First-principles data

gaseous GaF(NMe2)2 by RPBE//r2SCAN+rVV10 (remark: only r2SCAN+rVV10 has a lab check's verdict) → E_dim per dimer (negative = bound) -1.20 eV